At the r2SCAN meta-GGA level, an O atom (bonded to 2 In, 1 Ga and 1 Zn; 3.98 Å from the defect) at an O vacancy (charge +2; the missing O was bonded to 3 In and 1 Ga; nearest metals Ga at 2.1 Å, In at 2.4 Å, In at 2.4 Å, In at 2.6 Å and In at 3.1 Å) in reduced-density amorphous InGaZnO4 (ρ = 5.53 g cm⁻³) (remark: not checked against measurements; a learned potential made the glass; without the cell's charged background, about 0.2 eV higher per unit of positive charge; with the core hole its sign may differ) shows an initial-state O 1s binding-energy shift (relative to its element's mean in the defect-free film) of 0.21 eV and an initial-state O 1s binding-energy shift (relative to the same atom without the defect) of -0.12 eV.